PBEsol gives antipolar Hf0.5Zr0.5O2 (orthorhombic, Pbca, No. 61) with site occupancies of 3.12% Ga (cation) and 1.56% F (anion) (cell and ions relaxed to zero stress, single Zr16Hf15GaO63F SQS cell) (remark: not checked against measurements) a relative energy with respect to the ferroelectric Pca2_1 phase of -9.9 meV per formula unit.
a mean-field microkinetic model on rev-vdW-DF2 (worse than guessing on published processes) predicts that RhAl-on-RhAl(110) ALD (thermal, Al/Rh-terminated starting surface, RhH(PF3)4 → Al(N(CH3)2)3 → H2) (doses: 10 Pa for 2 s then 100 Pa for 10 s then 100 Pa for 10 s, with 5 s purges) (remark: this model missed its lab check; growth from the precursor alone may be false; saturation is unsure, as dense layers rebuild the surface; no growth of RhAl, with solid AlN favoured; that may be false, as this functional puts deposition too far uphill) has a net growth per cycle (GPC) of Al at 100 °C of 0.00 atoms/nm² and a net growth per cycle (GPC) of Rh at 100 °C of 0.00 atoms/nm².